Simulation summary

We ran r2SCAN meta-GGA on KBrCl2 [R-3m] and found that its bulk modulus is 15 GPa.
When CaMg$_{2}$Bi$_{2}$ [P-3m1, no. 164] (under biaxial strain of +1.5% in the (0001) plane) is calculated with r2SCAN meta-GGA (remark: without LO-TO splitting), the top optical phonon is 238 cm-1.
We ran PET-OMAD-S (machine-learned potential) on AuCu$_{2}$Zn [I4/mmm, no. 139] and found that its volume is 13.3 Å³/atom.
We ran WC on WRuCoNi [Pmmm, no. 47] and found that its density of states within about 0.2 eV of the Fermi level is 0.673 states/eV per atom, its mean Fermi velocity is 2.885 10⁵ m/s, its spin polarisation near the Fermi level is -29.29 % and its largest spin moment on one atom is 0.612 μB.
When V$_{3}$Ir$_{5}$ [Amm2, no. 38] is calculated with DFT (PBEsol), the energy of formation is -0.50 eV/atom.
When Ba$_{2}$GeO$_{4}$ [I4/mmm, no. 139] (+2% [001] uniaxial strain, lateral dimensions fixed) is calculated with HSE06 hybrid DFT, the calculated smallest direct gap is 4.438 eV, the energy relative to the unstrained cell is 2.493 meV/atom and the uniaxial stress, positive in tension is 2.525 GPa.
When CsCu2BiCl6 [R-3] (-1% uniaxial strain along [0001]) is calculated with HSE06 hybrid DFT, the calculated band gap is 3.47 eV.
When Y$_{2}$LuAlO [P4/mmm, no. 123] is calculated with vdW-DF2, the calculated band gap is 0.00 eV.